DFT results

We ran harmonic transition-state theory on rev-vdW-DF2 on the bond-breaking step MoO₂Cl₂* → MoOCl₂* + O* on chlorine-precovered molybdenum (110), 5.3 Cl nm⁻² (surface cell area 1.12 nm²) (remark: this method missed its lab check on clean surfaces' barriers; the layer rearranges into a higher form than its reference, and a lower one may exist; may be too fast, as any rise to the separated fragments isn't counted) and found that its common logarithm of the reaction probability per surface collision from the gas phase at 300 °C, layer blocking not included is 0.0.